{"formula": "monoclinic AlFeSc2O6", "sg": "C2/m", "xc": "LAK", "density of electronic states g(E) within roughly 0.2 eV on either side of the Fermi level [states/eV per atom]": 0.103, "electron spin polarization in an energy window around E_F [%]": -9.69}
{"formula": "monoclinic Al6WZr", "sg": "C2/m", "xc": "PBEsol", "density of electronic states g(E) within roughly 0.2 eV on either side of the Fermi level [states/eV per atom]": 0.285}
{"formula": "D022 TiAl3", "sg": "I4/mmm", "xc": "PBEsol", "density of electronic states g(E) within roughly 0.2 eV on either side of the Fermi level [states/eV per atom]": 0.433, "average band velocity magnitude at E_F [10⁵ m/s]": 4.629}
{"formula": "orthorhombic ordered Ta0.5Nb0.5C", "sg": "Pmm2", "xc": "optB88-vdW", "density of electronic states g(E) within roughly 0.2 eV on either side of the Fermi level [states/eV per atom]": 0.833}
{"formula": "tetragonal Sn2In2Ag", "sg": "I4mm", "case": "-1.5% biaxial strain in the (001) plane", "xc": "r2SCAN", "remark": "doubtful: this method may have relaxed the cell to another structure than the given one", "density of electronic states g(E) within roughly 0.2 eV on either side of the Fermi level [states/eV per atom]": 0.419, "ΔE vs. the undeformed cell [meV atom⁻¹]": -0.731, "average in-plane normal stress (+ tensile, − compressive) [GPa]": -0.182}
{"formula": "L11 PdPt", "case": "-2% biaxial strain in the (0001) plane", "xc": "MS2", "density of electronic states g(E) within roughly 0.2 eV on either side of the Fermi level [states/eV per atom]": 1.620, "average band velocity magnitude at E_F [10⁵ m/s]": 3.759, "ΔE vs. the undeformed cell [meV atom⁻¹]": 14.26, "average in-plane normal stress (+ tensile, − compressive) [GPa]": -8.064}
{"formula": "hexagonal MoP", "sg": "P-6m2", "case": "+1.6% uniaxial strain along [11-20], other dimensions held", "xc": "PBE", "density of electronic states g(E) within roughly 0.2 eV on either side of the Fermi level [states/eV per atom]": 0.425, "average band velocity magnitude at E_F [10⁵ m/s]": 5.809, "ΔE vs. the undeformed cell [meV atom⁻¹]": 3.656, "uniaxial stress (tension positive) [GPa]": 5.140}
{"formula": "RuNi", "sg": "P4/mmm", "case": "+4.5% shear strain between [001] and [100]", "xc": "r2SCAN+rVV10", "density of electronic states g(E) within roughly 0.2 eV on either side of the Fermi level [states/eV per atom]": 1.209, "average band velocity magnitude at E_F [10⁵ m/s]": 4.097, "ΔE vs. the undeformed cell [meV atom⁻¹]": 14.72, "shear stress [GPa]": 8.782}